Calculated properties

Within PBEsol, the (105) surface of tetragonal MoB is found to have an E_surf of 3.36 J/m^2.